Computed values

r²SCAN run on Ba2AuAl2 (C2/c) finished: density of states at the Fermi energy = 0.59 per eV per atom
r²SCAN run on Cu2Au3In (Cmmm) finished: density of states at the Fermi energy = 0.29 per eV per atom
r²SCAN run on TiNbNi (Fddd) finished: density of states at the Fermi energy = 0.91 per eV per atom
r²SCAN run on SmPd2Ga (Pnma) finished: density of states at the Fermi energy = 0.48 per eV per atom